HfS2 (P-3m1) with P on 5.56% of the S sites (1.7×10²¹ cm⁻³) (neutral dopants periodically arranged in the layered bulk, cell fixed to the undoped r2SCAN+rVV10 one, spin-orbit interaction omitted) was studied in r2SCAN on r2SCAN+rVV10 geometries (remark: not checked against measurements; its carriers are neither clearly free nor bound; the valence band edge is ill-defined), where its mean energy of the majority-spin P p level in the valence band (above the valence band edge) equals -0.24 eV, its bottom of the majority-spin P p level in the valence band (above the valence band edge) equals -0.68 eV, its top of the majority-spin P p level in the valence band (above the valence band edge) equals 0.20 eV, its filling of the majority-spin P p level in the valence band equals 93 % and its share on P of the majority-spin P p level in the valence band equals 28 %.